ordered Ge₀.₅Si₀.₅O₂ (space group No. 65), (100) surface, t_film = 6.1 Å / HSE06@PBE / computed bandgap 5.12 eV